formula; space group; system; theory; work function Φ [eV]
tetragonal B₂W₃(110) surface; P4/mbm; terminated by W over 2 W; DFT (r2SCAN); 4.97
YNiGa4; Cmcm; (112) surface, ending in Ga over Ni; DFT (r2SCAN); 4.21
cubic ordered Mg₀.₅Zn₀.₅Ag(100) surface; Fm3̄m; terminated by a half layer of Ag over MgZn; DFT (r2SCAN); 4.11
Mn4As3; C2/m; (20-1) surface, ending in half a plane of Mn over Mn and As; DFT (r2SCAN); 4.08
VPd2; Immm; (001) surface, ending in Pd over V; DFT (r2SCAN); 4.67
orthorhombic AgMnS₄Sn(011) surface; Imma; terminated by Ag over 3 S; DFT (r2SCAN); 6.01
hexagonal Ag₃Al₂La(0001) surface; P6/mmm; terminated by a half layer of Ag over LaAl₂; DFT (r2SCAN); 3.77
cubic Laves phase Al₂Lu(111) surface; -; terminated by a half layer of Lu over Al; DFT (r2SCAN); 3.75
orthorhombic Fe₄Si₂Zr(010) surface; Pnnm; terminated by Fe over Fe and Si; DFT (r2SCAN); 4.10
Zr6CoGa2; P-62m; (11-20) surface, ending in Zr over 2 Zr; DFT (r2SCAN); 3.62
Sc5Sn3Si; P63/mcm; (10-11) surface, ending in Sc2Si over Sn; DFT (r2SCAN); 3.44
cubic AlNTi₃(100) surface; Pm3̄m; terminated by Ti₂N over TiAl; DFT (r2SCAN); 3.69
B2 AgYb(100) surface; -; terminated by a half layer of Ag over Yb; DFT (r2SCAN); 3.73
rhombohedral Al₃NiZr₂(011̄2) surface; R3̄m; terminated by a half layer of Al over Zr; DFT (r2SCAN); 3.86
rhombohedral Ir₂Ni₃(101̄1) surface; R3̄m; terminated by Ni over Ni and Ir; DFT (r2SCAN); 4.92
orthorhombic CuFeGe₂Mn(001) surface; Pmma; terminated by 2 Cu over Fe; DFT (r2SCAN); 4.63
tetragonal Al₅Rh₄Ru(001) surface; P4/mmm; terminated by a half layer of Al over Rh, Al and Rh; DFT (r2SCAN); 4.28
Pd5HgSe; P4/mmm; (101) surface, ending in Pd over Pd and HgSe; DFT (r2SCAN); 4.63
cubic AgLi₂Pb(111) surface; F4̄3m; terminated by a half layer of Li over Li and Pb; DFT (r2SCAN); 2.97
orthorhombic MgO₆Pd₂Pt(110) surface; Cmmm; terminated by a half layer of O over O and MgPd; DFT (r2SCAN); 6.91
tetragonal Fe₂NdSi₂(001) surface; I4/mmm; terminated by Nd over Si; DFT (r2SCAN); 2.50
SrPt2; Fd-3m; (100) surface, ending in 2 Pt over Sr; DFT (r2SCAN); 4.23
tetragonal spinel CuMn₂O₄(001) surface; -; terminated by Cu over 2 O; DFT (r2SCAN); 4.12
cubic IrLaSi(100) surface; P2₁3; terminated by Ir over La; DFT (r2SCAN); 3.38